Simulation summary

compound & space group & experiment & theory & result \\
\hline
bcc Ni & - & Ni (bcc, Im-3m): saturation moment per atom 0.52 μB (film, grown on GaAs(100), thickness up to 3.5 nm) & WC & magnetic moment 0.57 μ_B/atom \\
monoclinic Al$_3$In$_3$As$_5$P & Cm, #8 & - & DFT (r2SCAN) & average volume per atom 25.0 Å3/atom \\